At the AM05 level, Mg4RhPd (P4/mmm) shows a theoretical band gap of 0.00 eV.